We ran HSE06 on Pt2CoNiGe2 (platinum cobalt nickel germanide) [#115] and found that its calculated band gap is 0.00 eV.